tetragonal V-Pd-Cu compound V2PdCu [P4/mmm]
functional: hybrid DFT (HSE06)
remark: without LO-TO splitting
highest Γ-point phonon frequency: 260 cm-1

LaYCu2O4 [P-3m1]
functional: SevenNet-l3i5 (machine-learned potential)
remark: without LO-TO splitting
highest Γ-point phonon frequency: 715 cm-1

hexagonal Na-Mg compound NaMg5 [P6/mmm]
functional: BLYP
remark: without LO-TO splitting
highest Γ-point phonon frequency: 319 cm-1

Pb4Ga4GeS12 [P-421c]
functional: hybrid DFT (HSE06)
remark: without LO-TO splitting
highest Γ-point phonon frequency: 410 cm-1

rhombohedral Ni-Pt-Cu compound NiPt2Cu4 [R3m]
functional: SevenNet-0 (machine-learned potential)
remark: without LO-TO splitting
highest Γ-point phonon frequency: 261 cm-1

Sc3CoGa3Ge2 [P-62m]
functional: MACE-MPA-0 (machine-learned potential)
remark: without LO-TO splitting
highest Γ-point phonon frequency: 230 cm-1

monoclinic S2As2O9 [P21/c], under an applied pressure of 2 GPa
functional: r²SCAN+D3(BJ)
remark: without LO-TO splitting
highest Γ-point phonon frequency: 1305 cm-1

triclinic CoGa2SSe3 [P1]
functional: PET-OMat-S+D3(BJ) (machine-learned potential)
remark: not the ground state; without LO-TO splitting
highest Γ-point phonon frequency: 330 cm-1